First-principles data

Q: What does r2SCAN give for TiV2Mo2 (Cmcm)?
A: The titanium 3d occupation number per atom is 2.9, the occupied Ti 3d band centre relative to EF is -1.59 eV, the vanadium 3d occupation number per atom is 3.9, the occupied V 3d band centre relative to EF is -1.42 eV, the molybdenum 4d occupation number per atom is 5.4 and the occupied Mo 4d band centre relative to EF is -2.02 eV.

Task: estimate the HSE06 result for K3SiF7 (P4/mbm).
Answer: calculated Eg 8.43 eV

Q: What does r2SCAN give for LaRh2PdGa4 (R-3m)?
A: The mean Bader atomic volume of lanthanum is 23.7 Å³, the mean Bader atomic volume of rhodium is 19.9 Å³, the mean Bader atomic volume of palladium is 15.7 Å³ and the mean Bader atomic volume of gallium is 15.4 Å³.

Q: What does r2SCAN+rVV10 give for 121Sb Mössbauer spectroscopy of tetragonal AlBa4Sb4 (No. 137)?
A: The isomer shift at Sb nuclei (InSb standard) is 0.72 mm/s, the quadrupolar coupling constant at the Sb nucleus is -6.45 mm/s, the EFG Vzz (Sb) is 14.7 ×10²¹ V/m² and the EFG asymmetry parameter η at the Sb site is 0.41.

Task: estimate the r2SCAN result for tetragonal Nb5Si4 (No. 92).
Answer: minimum Si–Si interatomic distance 2.44 Å and minimum Nb–Si interatomic distance 2.49 Å

Task: estimate the r2SCAN result for FrNa2NbO4 (I-42m).
Answer: average QTAIM charge of Fr 0.84 e, average QTAIM charge of Na 0.89 e, average QTAIM charge of Nb 2.62 e and average QTAIM charge of O -1.31 e

Task: estimate the r2SCAN result for monoclinic F7HfLa (No. 4).
Answer: formation energy relative to the convex hull 27 meV per atom, cohesive energy Ec 6.07 eV per atom, ρ 4.81 g cm⁻³ and energy of formation including the spin-orbit interaction -4.239 eV per atom

Task: estimate the r2SCAN result for monoclinic Ca2K3O6Pt (No. 12).
Answer: mean Bader atomic volume of potassium 17.8 Å³, mean Bader atomic volume of calcium 11.7 Å³, mean Bader atomic volume of platinum 12.7 Å³ and mean Bader atomic volume of oxygen 14.5 Å³